Q: What does SevenNet-0 (machine-learned potential) give for TiNi2Al (space group P63/mmc)?
A: The ΔHf is -0.61 eV atom⁻¹.

Q: What does PET-OMat-S (machine-learned potential) give for the cadmium lead telluride CdPb3Te4 (space group Pmm2)?
A: The ΔHf is -0.37 eV atom⁻¹.

Q: What does GGA-PBEsol give for the barium titanium tin oxide Ba2TiSnO6 (space group Fm-3m)?
A: The ΔHf is -2.77 eV atom⁻¹.

Q: What does vdW-DF give for the magnesium zirconium nitride MgZr3N (space group Pm-3m)?
A: The ΔHf is -0.80 eV atom⁻¹.

Q: What does r²SCAN give for ZrNbAl4 intermetallic (space group F-43m)?
A: The ΔHf is -0.48 eV atom⁻¹.

Task: estimate the HSE result for ordered CaMgSn0.25Ge0.75 (space group I4mm).
Answer: ΔHf -0.58 eV atom⁻¹

Task: estimate the GGA-PBEsol result for the calcium magnesium bismuth hydride CaMgBiH (space group P4/nmm).
Answer: ΔHf -0.56 eV atom⁻¹

Q: What does GGA-PBEsol give for the indium iron fluoride InFeF6 (space group P-1)?
A: The ΔHf is -2.31 eV atom⁻¹.

Q: What does r2SCAN+D3(BJ) give for Ca2ZnPAs (space group Cmc21) (remark: doubtful: it includes the strain energy of another functional's geometry)?
A: The ΔHf is -1.18 eV atom⁻¹.

Q: What does LDA give for Al2NP (space group Cm) (remark: doubtful: it includes the strain energy of another functional's geometry)?
A: The ΔHf is -0.93 eV atom⁻¹.

Task: estimate the r²SCAN result for the strontium gallium oxide Sr2Ga2O5 (space group C2/m).
Answer: ΔHf -2.49 eV atom⁻¹

Q: What does LAK give for ordered Hf1.5Ti0.5CN (space group Cmmm) (remark: doubtful: it includes the strain energy of another functional's geometry)?
A: The ΔHf is -1.47 eV atom⁻¹.